Crystal & Method & Result \\
\hline
Ge-doped GaAs (1×10¹⁷ cm⁻³) under +0.45% strain & VASP (PBEsol) & BE 22.3 meV; rms radial extent 4.24 nm; temperature at which carriers freeze out 126 K \\
B-doped Si with a dopant concentration of 4×10¹⁴/cm³ and +0.6% strain & VASP (PBEsol) & BE 32.9 meV; rms radial extent 3.15 nm; temperature at which carriers freeze out 58.8 K \\
GaP:Mg (N_Mg = 1.2×10¹⁵ cm⁻³, ε = +0.43%) & VASP (r2SCAN) & BE 46.3 meV; rms radial extent 2.44 nm; temperature at which carriers freeze out 84.4 K \\
Ga-doped Si (3.5×10¹³ cm⁻³) under +0.42% strain & effective-mass theory with HSE06 parameters and dopant level & BE 44.6 meV; rms radial extent 2.43 nm \\